Within DD-PBE0 on HSE06 geometries, a fluorine-for-oxygen substitution neighboring a fluorine-for-oxygen substitution (FO–FO) in rutile titanium dioxide (charge 0, spin 1, about C2 symmetry, nucleus: Ti with 6 O at 2.00 to 2.03 Å, with the most spin, mean of 2 alike) (remark: hardly checked against measurements for such a metal; much of the isotropic part may be the PAW potential's error; the orbital term is left out, and may be large) is found to have an isotropic HFCC of titanium-47 of 10.8 MHz.